Calculated properties

## Nb5Cr (Cmmm), (0 1 0) facet, 13.4 Å film
DFT-r2SCAN results
density of states within about 0.2 eV of the Fermi level: 1.146 states/eV per atom

## ordered HgSe0.5S0.5 (Cm)
DFT-PBEsol results
transverse speed of sound in a polycrystal: 1.357 km/s
elastic Debye temperature: 151.9 K

## CrIr (Pmma), (1 0 0) facet, 6.3 Å film
rMS-RPBEl results
remark: doubtful
work function: 4.77 eV

## ScMo2Al4 (I4/mmm)
rVV10 results
remark: doubtful: it includes the strain energy of another functional's geometry
formation energy: -0.35 eV/atom

## NbWMo14 (P4/mmm), neutral Mo-site vacancy (site 5 of 5), 32-atom cell
DFT-PBEsol results
density of states within about 0.4 eV of the Fermi level: 0.596 states/eV per atom

## K2PdS2 (Immm), (100) surface, 7.2 Å film
optB88-vdW results
remark: doubtful: it includes the strain energy of another functional's geometry
surface energy: 0.95 J/m2

## RaGa2SiSe6 (P1), neutral interstitial H atom, 30-atom cell
DFT-HSE06 results
theoretical gap between filled and empty levels: 1.414 eV
net spin moment of the cell: 1 μB
largest spin moment on one atom: 0.337 μB

## Ir3RhCo4 (R3m)
DFT (LDA) results
net magnetic moment: 0.81 μB/atom

## NiIn2 (Fddd)
r2SCAN+rVV10 results
density of states within about 0.4 eV of the Fermi level: 0.419 states/eV per atom

## TiSnS4 (Imma)
DFT-HSE06 results
theoretical smallest direct gap: 0.734 eV

## Cd2Cu3Ga (P63/mmc)
DFT-PBEsol results
volume: 14.6 Å³/atom

## Ti3AlC (Pm-3m)
PBEsol+SOC results
density of states within about 0.4 eV of the Fermi level: 0.688 states/eV per atom

## V3Mo (Immm), (1 0 0) facet, 9.0 Å film
DFT-r2SCAN results
surface energy: 3.05 J/m2

## VCr2Mn (I4/mmm)
DFT-HSE06 results
density of states within about 0.2 eV of the Fermi level: 0.224 states/eV per atom

## HgGa2Te2Se2 (P1)
DFT-PBEsol results
volume: 28.5 Å³/atom

## TaMoRu3Pt3 (P-6m2), Ag-on-Ru substitution, 1 in 9
DFT-r2SCAN results
substitution energy: 1.15 eV

## BeZn2S3 (Imm2), (0 1 0) facet, 16.5 Å film
MGGAC results
ionization energy: 6.57 eV

## YRhAl5 (P4/mmm), Cd-on-Al substitution (12-fold site), 5% Cd
MS1 results
density of states within about 0.4 eV of the Fermi level: 0.263 states/eV per atom

## CaSn2Te3 (Immm), (1 0 0) facet, 11.2 Å film
DFT-PBEsol results
ionization energy: 4.13 eV

## BaBF5 (Pmn21)
PET-MAD-S 1.6 (machine-learned potential) results
volume: 13.5 Å³/atom

## WMoSeTe3 (P3m1)
r2SCAN+rVV10 results
lattice constant a: 3.474 Å
lattice constant c: 27.92 Å

## ScAg8Zn4 (C2/m)
DFT-r2SCAN results
density of states within about 0.4 eV of the Fermi level: 0.416 states/eV per atom

## Ga5Al3N5P3 (P3m1), In-on-Ga substitution (site 4 of 5), 1 in 15
DFT-HSE06 results
density of states within about 0.4 eV of the Fermi level: 0.042 states/eV per atom

## CsLiCdTe2 (I-4m2)
DFT-PBEsol results
bulk modulus: 20 GPa

## CaPt3PdB (P6/mmm), neutral B-site vacancy, 36-atom cell
DFT-r2SCAN results
density of states within about 0.4 eV of the Fermi level: 0.446 states/eV per atom

## monoclinic LaTaO4, Cd-on-Ta substitution, 1 in 4
SevenNet-0+D3(BJ) (machine-learned potential) results
substitution energy: 10.96 eV

## NiRh2S4 (I41/amd), P-on-S substitution, 1 in 16
DFT-HSE06 results
remark: doubtful: it includes the strain energy of another functional's geometry
substitution energy: 0.43 eV

## VRu3Ge2 (P4/mmm), (1 0 1) facet, 8.5 Å film
DFT-PBEsol results
surface energy: 2.33 J/m2

## Pd14ZnAs (Amm2), neutral Pd vacancy (site 5 of 7), 32-atom cell, from the pure elements
DFT-r2SCAN results
formation energy: 1.22 eV

## BaTiO3 (C2221), Ru-on-Ti substitution (site 1 of 2), 1 in 6
DFT-r2SCAN results
lattice constant a: 5.743 Å
lattice constant b: 9.920 Å
lattice constant c: 13.95 Å
mean distance from the doped site to its 6 nearest neighbours: 2.001 Å
change in volume per atom: -0.523 %

## Ag4Al3 (R-3m), (11-20) facet, 7.2 Å film
SCAN+rVV10 results
remark: doubtful: it includes the strain energy of another functional's geometry
surface energy: 1.26 J/m2

## HfCoGe (Pnma), (001) surface, 3.6 Å film
DFT-r2SCAN results
surface energy: 2.31 J/m2